First-principles data

MS2 gives tetragonal InBN2 (#115) (uniaxial [001] strain of -1.5%) a total energy per atom referenced to zero strain of 2.296 meV atom⁻¹ and a tension-positive uniaxial stress of -4.916 GPa. GGA-PBEsol gives tetragonal BeCu2GeSe4 (#121) a C33 of 105.5 GPa, a C44 of 44.61 GPa, a Hill-averaged Poisson ratio of 0.306, a longitudinal sound velocity vl (polycrystalline) of 4.608 km/s, a speed of sound (shear waves, polycrystal) of 2.434 km/s and a θD from the mean sound velocity of 298.7 K. MACE-MPA-0 (machine-learned potential) predicts that cubic Mn6Zn2CN (#225) has a Hill-averaged shear modulus GH of 74.59 GPa, a Young's modulus (Voigt–Reuss–Hill average) of 188.9 GPa, a highest zone-center phonon frequency of the computed cell of 579.7 cm^-1, a mixing energy relative to Mn3ZnC and Mn3ZnN in the Pm-3m structure of 1.430 meV atom⁻¹, a Hill-averaged Poisson ratio of 0.267 and a longitudinal sound velocity vl (polycrystalline) of 5.799 km/s. GGA-PBEsol predicts that monoclinic LuYO3 (#11) has an electron effective mass of 0.54 m0.